DFT results

1. a-In-Zn-O (cation ratio In:Zn = 1:2), Zn atom (bonded to 5 O; 3.28 Å from the defect) at an O vacancy holding one H (charge +1; as H on metal; the missing O was bonded to 4 Zn; nearest metals Zn at 1.9 Å, Zn at 1.9 Å, Zn at 2.4 Å, Zn at 3.1 Å and Zn at 3.2 Å): r2SCAN meta-GGA (remark: not checked against measurements; a learned potential made the glass; without the cell's charged background, about 0.2 eV higher per unit of positive charge; with the core hole its sign may differ) initial-state Zn 1s core-level shift (CLS) from the mean Zn binding energy in the defect-free film 0.23 eV, initial-state ΔBE(Zn 1s) vs. the same atom without the defect 0.01 eV
2. a-Ga-Zn-O (cation ratio Ga:Zn = 1:1), Zn atom (with a share of the trapped electrons; neighbours O at 1.99, 2.03 and 2.13 Å; nearest metal Zn at 2.63 Å; 1.54 Å from the defect) at an O vacancy (charge 0; the missing O was bonded to 1 Ga and 3 Zn; nearest metals Zn at 1.5 Å, Zn at 1.6 Å, Zn at 1.9 Å, Ga at 1.9 Å and Zn at 3.7 Å): r2SCAN meta-GGA (remark: not checked against measurements; a learned potential made the glass; with the core hole its sign may differ) initial-state Zn 1s core-level shift (CLS) from the mean Zn binding energy in the defect-free film 1.21 eV, initial-state ΔBE(Zn 1s) vs. the same atom without the defect 0.91 eV
3. a-InGaZnO (In:Ga:Zn = 1:1:2), Zn atom (neighbours O at 1.87, 1.87 and 1.92 Å; nearest metal Zn at 2.83 Å; 2.45 Å from the defect) at an O vacancy (charge +2; the missing O was bonded to 2 In, 1 Ga and 1 Zn; nearest metals In at 2.3 Å, Zn at 2.5 Å, Ga at 2.8 Å, In at 2.8 Å and Ga at 3.0 Å): r2SCAN meta-GGA (remark: not checked against measurements; a learned potential made the glass; without the cell's charged background, about 0.2 eV higher per unit of positive charge; with the core hole its sign may differ) initial-state Zn 1s core-level shift (CLS) from the mean Zn binding energy in the defect-free film 1.21 eV, initial-state ΔBE(Zn 1s) vs. the same atom without the defect 0.82 eV
4. amorphous In-Ga-Zn oxide (In:Ga:Zn = 2:1:3), Zn atom (bonded to 4 O and 1 H; to 4 O without the defect; 2.09 Å from the defect) at an O vacancy holding one H (charge -1; as H on metal; the missing O was bonded to 1 In and 2 Zn; nearest metals Zn at 1.2 Å, In at 1.8 Å, Zn at 2.0 Å, Zn at 3.2 Å and Zn at 3.3 Å): r2SCAN meta-GGA (remark: not checked against measurements; a learned potential made the glass; it may ionize in a larger cell; metals trap two of the electrons, and in HSE06 such forms are almost never as stable as charge +1; without the cell's charged background, about 0.2 eV higher per unit of positive charge; with the core hole its sign may differ) initial-state Zn 1s core-level shift (CLS) from the mean Zn binding energy in the defect-free film -0.34 eV, initial-state ΔBE(Zn 1s) vs. the same atom without the defect -0.23 eV
5. amorphous In-Ga-Zn oxide (In:Ga:Zn = 3:1:1), Zn atom (bonded to 4 O; 2.45 Å from the defect) at interstitial H (charge +1; as a hydroxyl; nearest metals Zn at 2.3 Å, Zn at 2.5 Å, In at 2.6 Å, In at 2.8 Å and In at 2.8 Å): r2SCAN meta-GGA (remark: not checked against measurements; a learned potential made the glass; includes a lasting rearrangement of the glass; without the cell's charged background, about 0.2 eV higher per unit of positive charge; with the core hole its sign may differ) initial-state Zn 1s core-level shift (CLS) from the mean Zn binding energy in the defect-free film 0.07 eV, initial-state ΔBE(Zn 1s) vs. the same atom without the defect -0.17 eV
6. a-InGaZnO (In:Ga:Zn = 1:1:4), Zn atom (bonded to 4 O; 3.24 Å from the defect) at an O vacancy (charge 0; the missing O was bonded to 1 Ga and 2 Zn; nearest metals Ga at 1.5 Å, Zn at 1.7 Å, Zn at 2.2 Å, Zn at 3.1 Å and Zn at 3.2 Å): r2SCAN meta-GGA (remark: not checked against measurements; a learned potential made the glass; with the core hole its sign may differ) initial-state Zn 1s core-level shift (CLS) from the mean Zn binding energy in the defect-free film 0.24 eV, initial-state ΔBE(Zn 1s) vs. the same atom without the defect 0.02 eV
7. a-InGaZnO (In:Ga:Zn = 2:3:1), Zn atom (bonded to 4 O; 1.46 Å from the defect) at an O vacancy with one H 3.9 Å away (charge -1; as H on metal; the missing O was bonded to 1 In, 2 Ga and 1 Zn; the metals nearest to the vacant site are Zn at 1.5 Å, Ga at 1.8 Å, Ga at 2.1 Å, Zn at 2.6 Å and In at 3.6 Å): r2SCAN meta-GGA (remark: not checked against measurements; a learned potential made the glass; metals trap two of the electrons, and in HSE06 such forms are almost never as stable as charge +1; without the cell's charged background, about 0.2 eV higher per unit of positive charge; with the core hole its sign may differ) initial-state Zn 1s core-level shift (CLS) from the mean Zn binding energy in the defect-free film 0.02 eV, initial-state ΔBE(Zn 1s) vs. the same atom without the defect -0.38 eV
8. amorphous In-Ga-Zn oxide (In:Ga:Zn = 5:1:6), Zn atom (bonded to 4 O; 3.78 Å from the defect) at an O vacancy holding one H (charge -1; as H on metal; the missing O was bonded to 1 In, 1 Ga and 2 Zn; nearest metals Ga at 1.5 Å, Zn at 1.9 Å, In at 2.0 Å, Zn at 2.7 Å and Zn at 2.8 Å): r2SCAN meta-GGA (remark: not checked against measurements; a learned potential made the glass; it may ionize in a larger cell; metals trap two of the electrons, and in HSE06 such forms are almost never as stable as charge +1; without the cell's charged background, about 0.2 eV higher per unit of positive charge; with the core hole its sign may differ) initial-state Zn 1s core-level shift (CLS) from the mean Zn binding energy in the defect-free film 0.47 eV, initial-state ΔBE(Zn 1s) vs. the same atom without the defect 0.23 eV
9. a-Ga-Zn-O (cation ratio Ga:Zn = 1:5), Zn atom (with a share of the trapped electrons; neighbours O at 1.90 and 1.94 Å; nearest metal Ga at 2.42 Å; 1.59 Å from the defect) at an O vacancy (charge 0; the missing O was bonded to 1 Ga and 3 Zn; nearest metals Zn at 1.6 Å, Ga at 1.6 Å, Zn at 2.4 Å, Zn at 2.4 Å and Ga at 3.2 Å): r2SCAN meta-GGA (remark: not checked against measurements; a learned potential made the glass; with the core hole its sign may differ) initial-state Zn 1s core-level shift (CLS) from the mean Zn binding energy in the defect-free film 1.00 eV, initial-state ΔBE(Zn 1s) vs. the same atom without the defect 0.59 eV
10. amorphous InGaZnO4, Zn atom (bonded to 3 O and 1 H; to 4 O without the defect; 1.80 Å from the defect) at an O vacancy holding one H (charge -1; as H on metal; the missing O was bonded to 1 Ga and 3 Zn; nearest metals Zn at 1.6 Å, Zn at 1.8 Å, Ga at 1.9 Å, Zn at 2.0 Å and In at 3.4 Å): r2SCAN meta-GGA (remark: not checked against measurements; a learned potential made the glass; metals trap two of the electrons, and in HSE06 such forms are almost never as stable as charge +1; without the cell's charged background, about 0.2 eV higher per unit of positive charge; with the core hole its sign may differ) initial-state Zn 1s core-level shift (CLS) from the mean Zn binding energy in the defect-free film 0.69 eV, initial-state ΔBE(Zn 1s) vs. the same atom without the defect 0.49 eV
11. amorphous Ga-Zn oxide (Ga:Zn = 5:1), Zn atom (bonded to 5 O; 3.37 Å from the defect) at interstitial H (charge -1; as H on metal; nearest metals Ga at 1.6 Å, Ga at 2.7 Å, Ga at 3.2 Å, Ga at 3.2 Å and Zn at 3.4 Å): r2SCAN meta-GGA (remark: not checked against measurements; a learned potential made the glass; usually not the lowest form at this charge; includes a lasting rearrangement of the glass; without the cell's charged background, about 0.2 eV higher per unit of positive charge; with the core hole its sign may differ) initial-state Zn 1s core-level shift (CLS) from the mean Zn binding energy in the defect-free film -0.16 eV, initial-state ΔBE(Zn 1s) vs. the same atom without the defect -0.43 eV
12. a-In-Zn-O (cation ratio In:Zn = 2:1), Zn atom (neighbours O at 1.91, 2.03 and 2.05 Å; H at 1.67 Å; nearest metal Zn at 2.84 Å; 1.67 Å from the defect) at interstitial H (charge -1; as H on metal; nearest metals Zn at 1.7 Å, In at 2.1 Å, In at 3.0 Å, Zn at 3.3 Å and In at 3.9 Å): r2SCAN meta-GGA (remark: not checked against measurements; a learned potential made the glass; usually not the lowest form at this charge; without the cell's charged background, about 0.2 eV higher per unit of positive charge; with the core hole its sign may differ) initial-state Zn 1s core-level shift (CLS) from the mean Zn binding energy in the defect-free film 0.36 eV, initial-state ΔBE(Zn 1s) vs. the same atom without the defect -0.05 eV
13. a-In-Zn-O (cation ratio In:Zn = 1:3), Zn atom (with a share of the trapped electrons; neighbours O at 1.98, 2.06 and 2.07 Å; nearest metal Zn at 2.45 Å; 1.9 Å from the defect) at an O vacancy (charge 0; the missing O was bonded to 1 In and 3 Zn; nearest metals Zn at 1.8 Å, Zn at 1.9 Å, In at 2.2 Å, Zn at 2.8 Å and Zn at 3.4 Å): r2SCAN meta-GGA (remark: not checked against measurements; a learned potential made the glass; with the core hole its sign may differ) initial-state Zn 1s core-level shift (CLS) from the mean Zn binding energy in the defect-free film 1.00 eV, initial-state ΔBE(Zn 1s) vs. the same atom without the defect 0.48 eV
14. amorphous In-Ga-Zn oxide (In:Ga:Zn = 1:4:1), Zn atom (bonded to 4 O; 2.31 Å from the defect) at interstitial H (charge +1; as a hydroxyl; nearest metals Ga at 2.3 Å, Zn at 2.3 Å, Ga at 2.4 Å, Ga at 2.5 Å and In at 2.8 Å): r2SCAN meta-GGA (remark: not checked against measurements; a learned potential made the glass; without the cell's charged background, about 0.2 eV higher per unit of positive charge; with the core hole its sign may differ) initial-state Zn 1s core-level shift (CLS) from the mean Zn binding energy in the defect-free film -0.03 eV, initial-state ΔBE(Zn 1s) vs. the same atom without the defect 0.48 eV
15. a-InGaZnO (In:Ga:Zn = 1:2:1), Zn atom (bonded to 4 O; 2.76 Å from the defect) at an O vacancy holding one H (charge +1; as H on metal; the missing O was bonded to 1 In and 2 Ga; nearest metals Ga at 1.9 Å, In at 2.1 Å, Ga at 2.4 Å, Zn at 2.8 Å and In at 3.6 Å): r2SCAN meta-GGA (remark: not checked against measurements; a learned potential made the glass; without the cell's charged background, about 0.2 eV higher per unit of positive charge; with the core hole its sign may differ) initial-state Zn 1s core-level shift (CLS) from the mean Zn binding energy in the defect-free film 0.11 eV, initial-state ΔBE(Zn 1s) vs. the same atom without the defect 0.33 eV
16. amorphous In-Ga-Zn oxide (In:Ga:Zn = 10:1:1), Zn atom (bonded to 5 O; 3.86 Å from the defect) at an O vacancy holding one H (charge +1; as H on metal; the missing O was bonded to 3 In and 1 Ga; nearest metals Ga at 1.9 Å, In at 2.3 Å, In at 2.5 Å, In at 2.8 Å and In at 3.5 Å): r2SCAN meta-GGA (remark: not checked against measurements; a learned potential made the glass; without the cell's charged background, about 0.2 eV higher per unit of positive charge; with the core hole its sign may differ) initial-state Zn 1s core-level shift (CLS) from the mean Zn binding energy in the defect-free film 0.21 eV, initial-state ΔBE(Zn 1s) vs. the same atom without the defect 0.09 eV
17. a-Ga-Zn-O (cation ratio Ga:Zn = 1:2), Zn atom (bonded to 4 O; 2.61 Å from the defect) at interstitial H (charge +1; as a hydroxyl; nearest metals Zn at 2.5 Å, Ga at 2.5 Å, Zn at 2.6 Å, Zn at 2.9 Å and Zn at 3.1 Å): r2SCAN meta-GGA (remark: not checked against measurements; a learned potential made the glass; without the cell's charged background, about 0.2 eV higher per unit of positive charge; with the core hole its sign may differ) initial-state Zn 1s core-level shift (CLS) from the mean Zn binding energy in the defect-free film -0.27 eV, initial-state ΔBE(Zn 1s) vs. the same atom without the defect 0.56 eV
18. a-InGaZnO (In:Ga:Zn = 1:3:2), Zn atom (bonded to 4 O; 3.92 Å from the defect) (the lower in shift of 2 such) at an O vacancy holding one H (charge +1; as H on metal; the missing O was bonded to 1 Ga and 3 Zn; nearest metals Zn at 1.9 Å, Zn at 1.9 Å, Ga at 2.4 Å, Zn at 3.0 Å and Ga at 3.4 Å): r2SCAN meta-GGA (remark: not checked against measurements; a learned potential made the glass; without the cell's charged background, about 0.2 eV higher per unit of positive charge; with the core hole its sign may differ) initial-state Zn 1s core-level shift (CLS) from the mean Zn binding energy in the defect-free film -0.42 eV, initial-state ΔBE(Zn 1s) vs. the same atom without the defect -0.42 eV
19. a-InGaZnO (In:Ga:Zn = 3:2:1), Zn atom (bonded to 5 O; 2.54 Å from the defect) at interstitial H (charge +1; as a hydroxyl; nearest metals Ga at 2.4 Å, Zn at 2.5 Å, Ga at 2.8 Å, Zn at 2.9 Å and Ga at 3.1 Å): r2SCAN meta-GGA (remark: not checked against measurements; a learned potential made the glass; without the cell's charged background, about 0.2 eV higher per unit of positive charge; with the core hole its sign may differ) initial-state Zn 1s core-level shift (CLS) from the mean Zn binding energy in the defect-free film -0.01 eV, initial-state ΔBE(Zn 1s) vs. the same atom without the defect 0.07 eV
20. a-In-Zn-O (cation ratio In:Zn = 1:1), Zn atom (bonded to 4 O; 3.95 Å from the defect) at an O vacancy with one H 4.2 Å away (charge +1; as H on metal; the missing O was bonded to 3 In and 1 Zn; the metals nearest to the vacant site are In at 2.0 Å, In at 2.3 Å, In at 2.5 Å, Zn at 2.6 Å and Zn at 2.6 Å): r2SCAN meta-GGA (remark: not checked against measurements; a learned potential made the glass; without the cell's charged background, about 0.2 eV higher per unit of positive charge; with the core hole its sign may differ) initial-state Zn 1s core-level shift (CLS) from the mean Zn binding energy in the defect-free film -0.21 eV, initial-state ΔBE(Zn 1s) vs. the same atom without the defect -0.11 eV
21. a-In-Zn-O (cation ratio In:Zn = 1:5), Zn atom (with a share of the trapped electrons; neighbours O at 2.00, 2.04 and 2.07 Å; nearest metal Zn at 2.82 Å; 1.68 Å from the defect) at an O vacancy (charge 0; the missing O was bonded to 4 Zn; nearest metals Zn at 1.7 Å, Zn at 1.8 Å, Zn at 1.9 Å, Zn at 2.1 Å and Zn at 3.2 Å): r2SCAN meta-GGA (remark: not checked against measurements; a learned potential made the glass; it may ionize in a larger cell; with the core hole its sign may differ) initial-state Zn 1s core-level shift (CLS) from the mean Zn binding energy in the defect-free film 0.83 eV, initial-state ΔBE(Zn 1s) vs. the same atom without the defect 0.89 eV